First-principles data

LDA on r²SCAN+rVV10 geometries predicts that an MFM capacitor at V = 0 (film: Pca21 Hf<sub>0.5</sub>Zr<sub>0.5</sub>O<sub>2</sub> (001), both electrodes: W (110)) (8 cation planes thick, ordered alloy, bcc W strained to fit the film, abrupt single-domain model, polarization counted from cubic fluorite, with 1/2 O removed and 1/2 N added for each outermost cation at its top interface, polarized toward the top interface) (remark: not checked against measurements) has an electron barrier shift ΔΦ<sub>e</sub> at the upper interface (nonstoichiometric minus stoichiometric) of -0.61 eV.
binary-encounter-Bethe (BEB) theory on Hartree-Fock orbitals with an ωB97M-V threshold predicts that gaseous SrBr (name: strontium monobromide) (remark: not checked against measurements) has a rate coefficient for ionization by electron impact (Maxwell–Boltzmann distribution, k_BT_e = 2 eV) of 3.9e-15 m³/s, a rate coefficient for ionization by electron impact (Maxwell–Boltzmann distribution, k_BT_e = 3 eV) of 1.4e-14 m³/s, a rate coefficient for ionization by electron impact (Maxwell–Boltzmann distribution, k_BT_e = 5 eV) of 4.5e-14 m³/s and a rate coefficient for ionization by electron impact (Maxwell–Boltzmann distribution, k_BT_e = 10 eV) of 1.3e-13 m³/s.